Calculated properties

We ran hybrid DFT (HSE06) on the indium vacancy near the interface between Al2O3 and As-terminated In0.5Ga0.5As(001) (distance 5.4 Å into In0.5Ga0.5As from interface 2, As-terminated (001) lower face of In0.5Ga0.5As meeting Al2O3, site coordinated by 4 As) (remark: one site in one model; the defect moves or rebonds away from this site; this method missed its lab check) and found that its (+3/+1) charge transition level above the VBM of In0.5Ga0.5As is 0.00 eV, its depth of the (+3/+1) level below the In0.5Ga0.5As conduction band minimum is 0.52 eV, its Et − Ev (+3/+1), a-Al2O3 is 3.58 eV, its (+3/+1) charge transition level below the CBM of amorphous Al2O3 is 1.86 eV, its (+1/-1) charge transition level above the VBM of In0.5Ga0.5As is 0.29 eV and its depth of the (+1/-1) level below the In0.5Ga0.5As conduction band minimum is 0.23 eV.